Computed values

formula & system & theory & remark & result \\
\hline
adsorbate-free Co(0001) & surface Co atom (bonded to 9 Co, and to P of the adsorbate; 0.1 Å above the adsorbate-free surface's top heavy atom) beside intact adsorbed PH3, areal coverage of 1.19 per square nanometer & PBEsol ΔSCF on r²SCAN+rVV10 geometries & its lab check passed, but had no case like this; at best metastable, as a reacted form is lower; about the mean of a spin-split line & ΔBE(Co 2p3/2) vs. the substrate peak -0.05 eV \\
α-cristobalite SiO2(101) surface with 4.9 single silanol groups per nm² & loss peak (mostly the O-H stretch of hydrogen-bonded OH bonded to Si) in the infrared difference spectrum (after less before, reacting groups only, field normal to the surface, 20 cm-1 line width) of the step O-HfCl3* + H2S → O-HfCl2(SH)* + HCl (earlier: HfCl4 binds at O-H and loses Cl as HCl), cell covering 1.6 square nanometres & r²SCAN+rVV10 & such values missed their lab check in r2SCAN+rVV10; the product may have lower forms & vibrational frequency in the harmonic approximation 3634 1/cm \\